PET-MAD-S 1.6 (machine-learned potential) gives As incorporated on the Si sublattice (AsSi) (site 6 of 6) in triclinic PdSi3P2 in P1 (sublattice concentration 1/18) a ΔE_sub of 0.92 eV.
r²SCAN predicts that Br incorporated on the I sublattice (BrI) in rhombohedral ScNa2O6I in R-3 (sublattice concentration 1/4) (remark: doubtful) has a ΔE_sub of 5.12 eV.
r2SCAN+D3(BJ) predicts that Te substituting for Se (site 3 of 4) in AuPSe4 in P-1 (1 in 24) has a ΔE_sub of 0.36 eV.
GGA-PBEsol predicts that Ge incorporated on the Al sublattice (GeAl) in monoclinic lithium aluminum sulfide (Li5AlS4) in P21/m (sublattice concentration 1/4) has a ΔE_sub of 3.03 eV.